DFT results

## ordered Al₀.₇₅In₁.₂₅O₃ (space group Imm2, no. 44)
hybrid DFT (HSE06) results
average nearest-neighbor distance around In (CN = 5): 2.125 Å